First-principles data

| formula | space group | system | functional | remark | result |
|---|---|---|---|---|---|
| rhombohedral FeLa2LiO6 | R-3, No. 148 | biaxial ε_∥ = -2%, (11-20) plane | PBEsol | not the ground state; doubtful | hole mass (harmonic mean over directions) 1.101 m_e |
| Cs4RbCuSb2 | R-3m | -1% uniaxial strain along [1-100] | GLLB-SC | doubtful | hole mass (harmonic mean over directions) 1.212 m_e |
| Kr | Im-3m | - | WC | doubtful | hole mass (harmonic mean over directions) 2.996 m_e |
| monoclinic Al3As6BGa2 | Cm, No. 8 | biaxial ε_∥ = +2.4%, (010) plane | LAK | - | hole mass (harmonic mean over directions) 0.214 m_e |
| monoclinic BiNbO6Sr2 | C2/m, No. 12 | - | WC | - | hole mass (harmonic mean over directions) 0.480 m_e |
| trigonal PtS8SnTi2 | P3m1, No. 156 | - | GLLB-SC | - | hole mass (harmonic mean over directions) 1.900 m_e |
| trigonal O8PbZn7 | P3m1, No. 156 | - | PBEsol | - | hole mass (harmonic mean over directions) 2.317 m_e |
| monoclinic AsCaZn | C2/m, No. 12 | - | r²SCAN | - | hole mass (harmonic mean over directions) 0.752 m_e; shear modulus (Hill average) 28.89 GPa; Young's modulus (Hill average) 73.97 GPa; Poisson's ratio (Hill average) 0.280; longitudinal speed of sound in a polycrystal 4.634 km/s |
| ScAgO2 | P63/mmc | - | r2SCAN-L | - | hole mass (harmonic mean over directions) 1.861 m_e |
| tetragonal CH4N2Se | P-42_1m, No. 113 | biaxial ε_∥ = +1%, (001) plane | LDA | doubtful | hole mass (harmonic mean over directions) 2.212 m_e |
| K2TlPO4 | Imm2 | -1.5% biaxial strain in the (001) plane | r2SCAN+D3(BJ) | doubtful | hole mass (harmonic mean over directions) 1.325 m_e |
| monoclinic BiISe | P2_1/m, No. 11 | (100) plane strained biaxially by +1%, remaining dimensions unchanged | LAK | - | hole mass (harmonic mean over directions) 2.361 m_e |
| Cs2InBiBr6 | Fm-3m | +1% biaxial strain in the (001) plane | r²SCAN | - | hole mass (harmonic mean over directions) 0.093 m_e; energy relative to the unstrained cell 0.922 meV/atom; mean in-plane stress, positive in tension 0.403 GPa |
| monoclinic HfK2PbSe4 | P2/m, No. 10 | - | r²SCAN | - | hole mass (harmonic mean over directions) 0.388 m_e; shear modulus (Hill average) 24.24 GPa; Young's modulus (Hill average) 60.17 GPa; Poisson's ratio (Hill average) 0.241; longitudinal speed of sound in a polycrystal 3.560 km/s |
| chalcopyrite AgGaS2 | - | - | mBEEF | - | hole mass (harmonic mean over directions) 0.630 m_e; median energy of the optical transitions 6.271 eV |
| monoclinic SSc4SeTe4 | Cm, No. 8 | - | LDA | - | hole mass (harmonic mean over directions) 0.259 m_e |